First-principles data

With r2SCAN+rVV10, we obtain for ScNa3Br6 (#163) a formation energy of -1.8 eV per atom. With r2SCAN+rVV10, we obtain for NaDyTe2 (R-3m) a formation energy of -1.6 eV per atom. With r2SCAN+U, we obtain for VGdF6 (#225) a formation energy of -3.7 eV per atom. Calculations on Ba2Rh3PtSb4 (P-4m2) with DFT-r2SCAN yield a formation energy of -0.8 eV per atom.